Simulation summary

| Formula | Space group | Functional | Remark | Magnetic moment [μB/atom] |
|---|---|---|---|---|
| Ag2Se | Pnma, #62 | r2SCAN meta-GGA | - | 0.00 |
| Mg4AgZn | I422, #97 | r2SCAN meta-GGA | - | 0.00 |
| K2NaInAs2 | Ibam, #72 | r2SCAN+rVV10 | - | 0.00 |
| SnS2 | Fdd2 | r2SCAN meta-GGA | - | 0.00 |
| Hf3Cu4Ga4 | Immm, #71 | r2SCAN meta-GGA | - | 0.00 |
| Mg2Pb | P-62m | r2SCAN meta-GGA | - | 0.00 |
| Pb2ZrTiO6 | I4mm, #107 | r2SCAN meta-GGA | - | 0.00 |
| YZrSn | P4/nmm, #129 | r2SCAN meta-GGA | the magnetic order is undecided | 0.05 |
| BiCoTeO6 | P-31c, #163 | r2SCAN meta-GGA | - | 0.00 |
| Th3In | Pm-3m | r2SCAN+rVV10 | - | 0.00 |
| GaSnBi | I4mm, #107 | r2SCAN+rVV10 | - | 0.00 |
| SmCo2Ge2 | I4/mmm, #139 | DFT (PBEsol) | 4f moments left out | 0.00 |
| Ti2Sn3Si | Pmma | r2SCAN meta-GGA | - | 0.00 |
| Ta3WS8 | Imm2 | r2SCAN+rVV10 | - | 0.00 |
| Ce2CO | I41/amd, #141 | r2SCAN meta-GGA | - | 0.34 |
| Ca5YO6 | C2/m, #12 | r2SCAN meta-GGA | - | 0.00 |